Calculated properties

Q: What does HSE06 on r2SCAN geometries give for an O atom (of a hydroxyl; neighbours Zn at 1.96 Å (which has 4 O), Ga at 2.08 Å (5 O), Zn at 2.31 Å (5 O); H at 0.970 Å; 0.97 Å from the defect) at interstitial H (charge -1; as a hydroxyl; nearest metals Zn at 2.4 Å, Ga at 2.4 Å, Zn at 2.7 Å, In at 3.1 Å and In at 3.3 Å) in amorphous InGaZnO4 (remark: such values missed their lab check; a learned potential made the glass; metals trap two of the electrons, and in HSE06 such forms are almost never as stable as charge +1; includes a lasting rearrangement of the glass)?
A: The quadrupole coupling C_Q of ¹⁷O is -6.71 MHz and the field-gradient asymmetry η is 0.29.